Simulation summary

* SnV2(PO4)3 [C2]: HSE06 theoretical smallest direct band-gap energy Eg,dir 1.99 eV, theoretical band gap with SOC 1.97 eV
* orthorhombic La2 Li1 Mn1 Se5 [Cmc21]: r²SCAN theoretical smallest direct band-gap energy Eg,dir 0.21 eV
* cubic Ag4 O4 S1 Te1 [P213]: HSE06 theoretical smallest direct band-gap energy Eg,dir 1.89 eV, theoretical band gap with SOC 1.73 eV, theoretical direct band gap with SOC 1.81 eV
* orthorhombic P1 Sb1 Sn1 Zn1 [I212121]: GW (G₀W₀@HSE06) theoretical smallest direct band-gap energy Eg,dir 0.65 eV, renormalisation factor Z at the valence-band maximum 0.76, spectral weight of the quasiparticle peak at the CBM 0.76, theoretical band gap with SOC 0.55 eV, theoretical direct band gap with SOC 0.55 eV